Relaxed structures from a DFT study of CHCCCHCCO adsorbed on Ir(100)

They can include metastable forms and reference structures, such as a clean host or a free molecule. Learned potentials proposed many of the starting structures, and made any amorphous part.

A slab (C6H2Ir80O), relaxed in rev-vdW-DF2 with the first 48 atoms held:
89
Lattice="10.9144 0 0 0 10.9144 0 0 0 25" pbc="T T F"
Ir 0 0 6
Ir 2.729 0 6
Ir 5.457 0 6
Ir 8.186 0 6
Ir 0 2.729 6
Ir 2.729 2.729 6
Ir 5.457 2.729 6
Ir 8.186 2.729 6
Ir 0 5.457 6
Ir 2.729 5.457 6
Ir 5.457 5.457 6
Ir 8.186 5.457 6
Ir 0 8.186 6
Ir 2.729 8.186 6
Ir 5.457 8.186 6
Ir 8.186 8.186 6
Ir 1.364 1.364 7.929
Ir 4.093 1.364 7.929
Ir 6.822 1.364 7.929
Ir 9.55 1.364 7.929
Ir 1.364 4.093 7.929
Ir 4.093 4.093 7.929
Ir 6.822 4.093 7.929
Ir 9.55 4.093 7.929
Ir 1.364 6.822 7.929
Ir 4.093 6.822 7.929
Ir 6.822 6.822 7.929
Ir 9.55 6.822 7.929
Ir 1.364 9.55 7.929
Ir 4.093 9.55 7.929
Ir 6.822 9.55 7.929
Ir 9.55 9.55 7.929
Ir 0 0 9.859
Ir 2.729 0 9.859
Ir 5.457 0 9.859
Ir 8.186 0 9.859
Ir 0 2.729 9.859
Ir 2.729 2.729 9.859
Ir 5.457 2.729 9.859
Ir 8.186 2.729 9.859
Ir 0 5.457 9.859
Ir 2.729 5.457 9.859
Ir 5.457 5.457 9.859
Ir 8.186 5.457 9.859
Ir 0 8.186 9.859
Ir 2.729 8.186 9.859
Ir 5.457 8.186 9.859
Ir 8.186 8.186 9.859
Ir 1.367 1.352 11.81
Ir 4.086 1.368 11.811
Ir 6.808 1.368 11.813
Ir 9.54 1.372 11.798
Ir 1.363 4.09 11.811
Ir 4.082 4.088 11.827
Ir 6.811 4.093 11.819
Ir 9.544 4.103 11.811
Ir 1.359 6.825 11.834
Ir 4.099 6.81 11.806
Ir 6.83 6.817 11.819
Ir 9.55 6.832 11.823
Ir 1.373 9.543 11.817
Ir 4.109 9.535 11.788
Ir 6.832 9.547 11.811
Ir 9.568 9.557 11.836
Ir 8.156 0.009 13.63
Ir 5.444 2.724 13.637
Ir 8.167 2.736 13.629
Ir 5.452 5.461 13.639
Ir 8.188 5.465 13.638
Ir 2.774 8.161 13.63
Ir 5.468 8.181 13.63
Ir 8.19 8.189 13.645
Ir 5.457 10.902 13.626
Ir 10.796 0.028 13.731
Ir 10.845 2.757 13.706
Ir 2.724 5.449 13.718
Ir 10.911 5.481 13.702
Ir 0.061 8.243 13.745
Ir 2.812 10.844 13.676
Ir 2.75 2.639 13.789
C 1.43 10.565 15.135
C 1.358 2.126 15.249
C 1.301 3.49 15.168
C 1.349 4.912 15.232
C 0.971 9.17 15.448
C 0.838 0.84 15.694
H 1.354 5.449 16.189
H 0.145 0.809 16.541
O 0.849 8.642 16.531

A slab (C6H2Ir80O), relaxed in rev-vdW-DF2 with the first 48 atoms held:
89
Lattice="10.9144 0 0 0 10.9144 0 0 0 25" pbc="T T F"
Ir 0 0 6
Ir 2.729 0 6
Ir 5.457 0 6
Ir 8.186 0 6
Ir 0 2.729 6
Ir 2.729 2.729 6
Ir 5.457 2.729 6
Ir 8.186 2.729 6
Ir 0 5.457 6
Ir 2.729 5.457 6
Ir 5.457 5.457 6
Ir 8.186 5.457 6
Ir 0 8.186 6
Ir 2.729 8.186 6
Ir 5.457 8.186 6
Ir 8.186 8.186 6
Ir 1.364 1.364 7.929
Ir 4.093 1.364 7.929
Ir 6.822 1.364 7.929
Ir 9.55 1.364 7.929
Ir 1.364 4.093 7.929
Ir 4.093 4.093 7.929
Ir 6.822 4.093 7.929
Ir 9.55 4.093 7.929
Ir 1.364 6.822 7.929
Ir 4.093 6.822 7.929
Ir 6.822 6.822 7.929
Ir 9.55 6.822 7.929
Ir 1.364 9.55 7.929
Ir 4.093 9.55 7.929
Ir 6.822 9.55 7.929
Ir 9.55 9.55 7.929
Ir 0 0 9.859
Ir 2.729 0 9.859
Ir 5.457 0 9.859
Ir 8.186 0 9.859
Ir 0 2.729 9.859
Ir 2.729 2.729 9.859
Ir 5.457 2.729 9.859
Ir 8.186 2.729 9.859
Ir 0 5.457 9.859
Ir 2.729 5.457 9.859
Ir 5.457 5.457 9.859
Ir 8.186 5.457 9.859
Ir 0 8.186 9.859
Ir 2.729 8.186 9.859
Ir 5.457 8.186 9.859
Ir 8.186 8.186 9.859
Ir 1.372 1.357 11.801
Ir 4.104 1.385 11.788
Ir 6.819 1.37 11.809
Ir 9.546 1.36 11.798
Ir 1.363 4.088 11.811
Ir 4.081 4.095 11.827
Ir 6.81 4.095 11.818
Ir 9.54 4.1 11.808
Ir 1.375 6.822 11.845
Ir 4.09 6.815 11.82
Ir 6.816 6.817 11.816
Ir 9.563 6.844 11.833
Ir 1.36 9.542 11.815
Ir 4.106 9.53 11.789
Ir 6.829 9.545 11.808
Ir 9.567 9.553 11.841
Ir 8.168 0.007 13.634
Ir 5.447 2.726 13.635
Ir 8.17 2.733 13.628
Ir 5.445 5.46 13.641
Ir 8.176 5.458 13.638
Ir 5.442 8.184 13.638
Ir 8.153 8.185 13.64
Ir 2.865 10.89 13.628
Ir 5.475 10.91 13.617
Ir 10.829 0.018 13.734
Ir 10.849 2.731 13.7
Ir 0.001 5.446 13.692
Ir 2.719 5.448 13.725
Ir 2.727 8.229 13.729
Ir 2.751 2.647 13.793
Ir 10.814 8.159 13.765
C 1.531 10.533 15.084
C 1.347 2.078 15.241
C 1.304 3.444 15.178
C 1.335 4.871 15.231
C 1.419 9.056 15.155
C 0.868 0.756 15.675
O 0.646 8.351 15.885
H 1.32 5.413 16.186
H 0.204 0.688 16.543

A slab (C6H2Ir80O), relaxed in rev-vdW-DF2 with the first 48 atoms held:
89
Lattice="10.9144 0 0 0 10.9144 0 0 0 25" pbc="T T F"
Ir 0 0 6
Ir 2.729 0 6
Ir 5.457 0 6
Ir 8.186 0 6
Ir 0 2.729 6
Ir 2.729 2.729 6
Ir 5.457 2.729 6
Ir 8.186 2.729 6
Ir 0 5.457 6
Ir 2.729 5.457 6
Ir 5.457 5.457 6
Ir 8.186 5.457 6
Ir 0 8.186 6
Ir 2.729 8.186 6
Ir 5.457 8.186 6
Ir 8.186 8.186 6
Ir 1.364 1.364 7.929
Ir 4.093 1.364 7.929
Ir 6.822 1.364 7.929
Ir 9.55 1.364 7.929
Ir 1.364 4.093 7.929
Ir 4.093 4.093 7.929
Ir 6.822 4.093 7.929
Ir 9.55 4.093 7.929
Ir 1.364 6.822 7.929
Ir 4.093 6.822 7.929
Ir 6.822 6.822 7.929
Ir 9.55 6.822 7.929
Ir 1.364 9.55 7.929
Ir 4.093 9.55 7.929
Ir 6.822 9.55 7.929
Ir 9.55 9.55 7.929
Ir 0 0 9.859
Ir 2.729 0 9.859
Ir 5.457 0 9.859
Ir 8.186 0 9.859
Ir 0 2.729 9.859
Ir 2.729 2.729 9.859
Ir 5.457 2.729 9.859
Ir 8.186 2.729 9.859
Ir 0 5.457 9.859
Ir 2.729 5.457 9.859
Ir 5.457 5.457 9.859
Ir 8.186 5.457 9.859
Ir 0 8.186 9.859
Ir 2.729 8.186 9.859
Ir 5.457 8.186 9.859
Ir 8.186 8.186 9.859
Ir 1.349 1.38 11.788
Ir 4.096 1.358 11.811
Ir 6.816 1.353 11.827
Ir 9.539 1.37 11.806
Ir 1.362 4.104 11.811
Ir 4.097 4.08 11.813
Ir 6.822 4.082 11.819
Ir 9.545 4.102 11.819
Ir 1.371 6.839 11.836
Ir 4.101 6.812 11.797
Ir 6.832 6.815 11.811
Ir 9.561 6.822 11.824
Ir 6.819 9.549 11.811
Ir 9.554 9.545 11.834
Ir 1.357 9.558 11.817
Ir 4.081 9.553 11.81
Ir 10.89 0.046 13.63
Ir 2.717 2.729 13.626
Ir 5.452 2.715 13.637
Ir 8.19 2.724 13.639
Ir 10.909 2.74 13.631
Ir 2.738 5.428 13.63
Ir 5.465 5.439 13.629
Ir 0.003 5.462 13.645
Ir 8.194 5.46 13.639
Ir 2.659 0.085 13.675
Ir 2.756 8.068 13.73
Ir 5.486 8.117 13.705
Ir 0.057 8.247 13.746
Ir 8.21 8.182 13.701
Ir 8.177 10.91 13.718
Ir 5.367 0.021 13.789
C 2.38 9.617 15.134
C 4.855 9.542 15.248
C 6.219 9.487 15.17
C 7.641 9.534 15.231
C 0.982 9.167 15.447
C 3.568 9.025 15.695
H 8.18 9.537 16.188
H 3.535 8.332 16.543
O 0.449 9.057 16.53
